DFT results

According to optB86b-vdW, FeCo3Pd2 in P2/m has a total magnetic moment per atom of 1.42 μB/atom.
According to rVV10, triclinic CuC₂NH₂Br in P1̄, no. 2 (+1.2% (010) biaxial strain) (remark: without LO-TO splitting) has a highest phonon wavenumber at q = 0 (without LO–TO splitting) of 3108 cm-1.
According to PBEsol, cubic Ti₂WNi in Fm3̄m, no. 225 (+1.5% strain along [001], no Poisson relaxation) (remark: without LO-TO splitting) has a highest phonon wavenumber at q = 0 (without LO–TO splitting) of 278 cm-1.
According to OFR2, orthorhombic La₂Lu₃ZrGa₄ in C222, no. 21 (remark: doubtful: it includes the strain energy of another functional's geometry) has a formation energy of -0.47 eV per atom.
At the r2SCAN level, tetragonal Fr₂AsIBr₄ in I4mm, no. 107 shows a cell volume per atom of 43.9 Å3/atom.
According to SevenNet-l3i5 (machine-learned potential), rhombohedral Mg₂Zn₂S₃Te in R3m, no. 160 (+1.5% (0001) biaxial strain) (remark: without LO-TO splitting) has a highest phonon wavenumber at q = 0 (without LO–TO splitting) of 349 cm-1.
According to MN12-SX, tetragonal BeOsGe in I4mm, no. 107 has a calculated E_gap of 0.86 eV.
At the r²SCAN+D3(BJ) level, monoclinic chlorofluoromethane in P2₁, no. 4 (P = 1 GPa) shows a lowest ω_opt(Γ) (< 0 if imaginary) of 73.20 cm-1.
According to EAM (force field), orthorhombic Ti₃WPd₂ in Cmmm, no. 65 (remark: doubtful: it relaxed to a cell whose proportions differ from the given one's by over 8%) has a cell volume per atom of 16.9 Å3/atom.
According to rVV10, monoclinic Hf₂PtSe₃STe₂ in Cm, no. 8 ((001) biaxial strain, ε∥ = +3%, ε⊥ = 0) has a lowest ω_opt(Γ) (< 0 if imaginary) of 41.35 cm-1.
At the HSE06 level, trigonal SrNiTeO₆ in P312, no. 149 shows a calculated E_gap of 3.22 eV.
At the PBEsol level, orthorhombic magnesium germanium arsenide in Pna2₁, no. 33 shows a formation energy of -0.23 eV per atom.
At the rVV10 level, NbF4 in I4/mmm (+1% uniaxial strain along [100]) shows a mean density of states in a window of roughly ±0.2 eV centred on EF of 0.645 states/eV per atom, an E(ε) − E(0) of 1.043 meV atom⁻¹ and a uniaxial tensile stress (negative in compression) of 2.595 GPa.
At the HSE06 level, CrB-type YGe in Cmcm (-2.4% uniaxial strain along [100]) (remark: doubtful) shows an E(ε) − E(0) of 5.138 meV atom⁻¹.
At the r2SCAN level, monoclinic Ta₂GeSi₃ in Cm, no. 8 (in the W₂GeSi₃ lattice) shows a mean density of states in a window of roughly ±0.2 eV centred on EF of 0.248 states/eV per atom, a direction-averaged ωp of 5.903 eV and an orientationally averaged ρλ figure of merit of 12.78 10⁻¹⁶ Ω m².
At the r2SCAN level, rhombohedral CaNi₄O₈ in R3̄m, no. 166 (-1.5% strain along [0001], no Poisson relaxation) shows a total magnetic moment per atom of 0.15 μB/atom.
According to r²SCAN+D3(BJ)-ATM, triclinic BaAu₂SiS₃Se in P1, no. 1 has an effective mass of electrons of 0.32 m₀.
At the r²SCANh level, monoclinic Na₂In₄ICl₅ in C2/m, no. 12 (remark: doubtful: it includes the strain energy of another functional's geometry) shows an alloy formation enthalpy from the Immm parent compounds NaIn₂I₃ and NaIn₂Cl₃ of 5.662 meV atom⁻¹.
At the PBEsol level, Sn2PbSi in I-42d (+1% uniaxial strain along [110]) (remark: without LO-TO splitting) shows a highest phonon wavenumber at q = 0 (without LO–TO splitting) of 316 cm-1.
According to vdW-DF-C09, rhombohedral NaLuPo₂ in R3̄m, no. 166 (remark: without LO-TO splitting) has a highest phonon wavenumber at q = 0 (without LO–TO splitting) of 170 cm-1.
At the PET-MAD-S 1.6 (machine-learned potential) level, rhombohedral KNa₂Sb in R3m, no. 160 shows a cell volume per atom of 37.7 Å3/atom.
At the r2SCAN level, orthorhombic Hf₂AlSi₂ in Immm, no. 71 (+1.6% (010) biaxial strain) shows a largest Hf–ligand distance in the first coordination shell of 3.431 Å and an out-of-plane strain normal to (010) of -1.580 %.
At the LDA level, rhombohedral MgZnSe₂ in R3̄m, no. 166 (-3.6% (101̄0) biaxial strain) shows an E(ε) − E(0) of 25.92 meV atom⁻¹ and an average in-plane stress (σxx + σyy)/2 (tensile > 0) of -6.355 GPa.
According to PBEsol0, monoclinic Ag₂Sc₂S₃Se in C2, no. 5 (-2% (001) biaxial strain) has a calculated direct band gap of 3.722 eV.